{"formula": "Hf2SbAs", "sg": "#194", "xc": "r2SCAN", "minimum hafnium–arsenic bond distance d_min [angstrom]": 2.66, "minimum hafnium–antimony bond distance d_min [angstrom]": 2.93}
{"formula": "TiCuGa2", "sg": "P4/mmm", "xc": "r2SCAN", "minimum copper–gallium bond distance d_min [angstrom]": 2.71, "minimum titanium–gallium bond distance d_min [angstrom]": 2.71}
{"formula": "Sc3Ru3SiAs2", "sg": "#189", "xc": "r2SCAN", "minimum ruthenium–silicon bond distance d_min [angstrom]": 2.43, "minimum ruthenium–arsenic bond distance d_min [angstrom]": 2.61, "minimum scandium–silicon bond distance d_min [angstrom]": 2.73}
{"formula": "AgAuF4", "sg": "Fddd", "xc": "r2SCAN", "minimum gold–fluorine bond distance d_min [angstrom]": 1.95, "minimum silver–fluorine bond distance d_min [angstrom]": 2.48}